First-principles data

zircon-type scandium vanadate (I41/amd) (bands: hse06, direction: fastest, kelvin: 600, field: 100, length: 50, height: 0.3) was studied in ensemble Monte Carlo (on r²SCAN's valleys corrected by HSE06, with an input set by hand) (remark: with an input chosen by hand, still rising where the simulation ends), where its maximum electron drift velocity (T = 600 K) equals 0.403 10⁷ cm/s.

Within ensemble Monte Carlo (on r²SCAN's valleys corrected by HSE06), Sr5P8 (C2/m) (remark: still rising where the simulation ends) is found to have a maximum electron drift velocity (T = 600 K) of 0.395 10⁷ cm/s.

Within ensemble Monte Carlo (on r²SCAN's valleys corrected by HSE06, with an input set by hand), BeGeAs2 (I-42d) (bands: hse06, direction: fastest, kelvin: 600, field: 100, length: 50, height: 1.0, alpha: 1.01, screening: 0.0096) (remark: with an input chosen by hand) is found to have a maximum electron drift velocity (T = 600 K) of 0.546 10⁷ cm/s, an electric field to reach 90% of the maximum electron drift velocity at 600 K of 43 kV/cm, an electron drift velocity reduction from E_peak to 2E_peak (T = 600 K) of 10 %, an electron drift velocity vd (E = 100 kV/cm, T = 600 K) of 0.53 10⁷ cm/s, an average electron energy at 100 kV/cm and 600 K of 0.291 eV and an average electron velocity over the first 50 nm at 100 kV/cm and 600 K of 0.73 10⁷ cm/s.

Cd2CaP2 (P-3m1) (bands: hse06, direction: fastest, kelvin: 600, field: 100, length: 50, height: 0.9) was studied in ensemble Monte Carlo (on r²SCAN's valleys corrected by HSE06, with an input set by hand) (remark: with an input chosen by hand), where its maximum electron drift velocity (T = 600 K) equals 1.057 10⁷ cm/s, its electric field to reach 90% of the maximum electron drift velocity at 600 K equals 44 kV/cm, its electron drift velocity reduction from E_peak to 2E_peak (T = 600 K) equals 15 %, its electron drift velocity vd (E = 100 kV/cm, T = 600 K) equals 1.00 10⁷ cm/s, its average electron energy at 100 kV/cm and 600 K equals 0.365 eV and its average electron velocity over the first 50 nm at 100 kV/cm and 600 K equals 1.35 10⁷ cm/s.

chalcopyrite MgSnAs2 (I-42d) (bands: hse06, direction: fastest, kelvin: 600, field: 100, length: 50, height: 0.78) was studied in ensemble Monte Carlo (on r²SCAN's valleys corrected by HSE06, with an input set by hand) (remark: with an input chosen by hand), where its maximum electron drift velocity (T = 600 K) equals 1.273 10⁷ cm/s, its electric field to reach 90% of the maximum electron drift velocity at 600 K equals 9.3 kV/cm, its electron peak-velocity field at 600 K equals 13 kV/cm, its electron drift velocity reduction from E_peak to 2E_peak (T = 600 K) equals 31 %, its electron drift velocity vd (E = 100 kV/cm, T = 600 K) equals 0.39 10⁷ cm/s and its average electron energy at 100 kV/cm and 600 K equals 0.818 eV.

Within ensemble Monte Carlo (on r²SCAN's valleys corrected by HSE06), monoclinic ZrO2 (P21/c) (remark: still rising where the simulation ends) is found to have a maximum electron drift velocity (T = 600 K) of 0.659 10⁷ cm/s.

CuMg2InS4 (Pmn21) (bands: hse06, direction: fastest, kelvin: 600, field: 100, length: 50) was studied in ensemble Monte Carlo (on r²SCAN's valleys corrected by HSE06), where its maximum electron drift velocity (T = 600 K) equals 1.145 10⁷ cm/s, its electric field to reach 90% of the maximum electron drift velocity at 600 K equals 80 kV/cm, its electron peak-velocity field at 600 K equals 110 kV/cm, its electron drift velocity reduction from E_peak to 2E_peak (T = 600 K) equals 28 %, its electron drift velocity vd (E = 100 kV/cm, T = 600 K) equals 1.13 10⁷ cm/s and its average electron energy at 100 kV/cm and 600 K equals 0.239 eV.